| Compound | Theory | Density of states within about 0.2 eV of the Fermi level [states/eV per atom] | Mean Fermi velocity [10⁵ m/s] |
|---|---|---|---|
| fcc Cu | RPBE | 0.300 | 11.18 |